First-principles data

Calculations on a free-standing 2D crystal of Cl6Mg2Mn (C2/m, #12) (number of layers: 1) with r2SCAN+rVV10 yield a cleavage energy of 0.19 J/m2.